Crystal & Symmetry & Case & lab value & Theory & Remark & Result \\
\hline
Ti3Ru2Ir & P4/mmm, no. 123 & - & - & N12 & - & density of states within about 0.2 eV of the Fermi level 0.711 states/eV per atom \\
HgAg2SiS4 & I-42m & - & - & vdW-DF-C09 & - & electron effective mass 0.14 m_e \\
LiGaSeS & I212121 & - & - & HSEsol & - & lowest optical phonon at the zone centre (negative if imaginary) 88.85 cm⁻¹ \\
LaBiCu2O2Te2 & P4mm, no. 99 & - & - & HSE & - & calculated smallest direct gap 0.758 eV \\
LaPt3Al2 & P6/mmm, no. 191 & - & - & rMS-RPBEl & - & volume 18.1 Å³/atom \\
LuRu2 & Fd-3m, no. 227 & - & - & HSE & doubtful: it includes the strain energy of another functional's geometry & formation energy -0.35 eV/atom \\
Mo4B2SnGe & P-6m2, no. 187 & - & - & HSEsol & - & volume 13.8 Å³/atom \\
ScAgCuCd & F-43m & - & - & DFT-LDA & - & calculated band gap 0.00 eV \\
MgPbSeS & I41md, no. 109 & - & - & PBE0-1/3 & - & volume 23.7 Å³/atom \\
BaSr2ZnTe4 & P2/m, no. 10 & - & - & GGA-PBEsol & - & formation energy -1.21 eV/atom \\
HfZr3CN3 & Pm-3m & - & - & PET-OMAD-S (machine-learned potential) & - & volume 11.9 Å³/atom \\
YTiPt4Al2 & P-6m2 & - & - & SCAN & doubtful: it includes the strain energy of another functional's geometry & formation energy -1.32 eV/atom \\
Gd6TeO12 & R-3, no. 148 & - & - & LDA+U & - & magnetic moment 2.21 μB/atom \\
La6Cu2SiGeSe14 & P3 & - & - & r²SCAN+D3(BJ) & - & electron effective mass 0.98 m_e \\
Sc2C & R-3m & - & - & r²SCAN & - & bulk modulus 87 GPa \\
Ta3SnPb2Se6 & P-62m, no. 189 & - & - & GGA-PBEsol & - & calculated band gap 0.00 eV \\
GaAl3N4 & C2/m & -1% biaxial strain in the (001) plane & - & OFR2 & - & volume 8.5 Å³/atom \\
InGaSTe & P-3m1 & - & - & DFT-LDA & - & lowest optical phonon at the zone centre (negative if imaginary) 21.34 cm⁻¹ \\
Ti2NiB2 & P4/mbm & - & - & SevenNet-0 (machine-learned potential) & without LO-TO splitting & highest zone-center phonon 849 cm-1 \\
β-antimony(III,V) oxide & - & - & SbO2 (Pna21): static permittivity 10.1 (at about 2 MHz) & GGA-PBEsol & - & static dielectric constant 21.6 \\
In3GaSe4 & Cmcm, no. 63 & in the In3GaTe4 lattice & - & HSE & - & mean distance to the nearest neighbour 2.633 Å; mean distance from the Se site to its 2 nearest neighbours 2.552 Å \\
Ga3AlNSb3 & Pm, no. 6 & - & - & PET-MAD-S 1.6 (machine-learned potential) & - & bulk modulus 62 GPa \\
Pd3PtAg2S6 & P-3m1, no. 164 & - & - & WC & - & lowest optical phonon at the zone centre (negative if imaginary) 65.27 cm⁻¹ \\
Ca2PdCuN2 & Pmmm, no. 47 & - & - & DFT-LDA & - & density of states within about 0.2 eV of the Fermi level 0.385 states/eV per atom \\